An F atom (bonded to Al of the surface) of reacted CF2 (split into CF (on Al and O) and F (on Al)) on amorphous Al2O3 with 7.2 F per nm² (coverage 0.90 per nm²) was studied in r2SCAN on r2SCAN+rVV10 geometries (remark: one small patch, and a learned potential made the glass; the surface is metastable, as it has a lower form; other products may be lower), where its ground-state Bader charge of F equals -0.85 e, its final-state partial charge on F from Bader analysis, including the charge of the core hole equals 0.00 e and its adsorbate's uptake of Bader electrons in response to core ionisation (overstates the charge transfer) equals 0.17.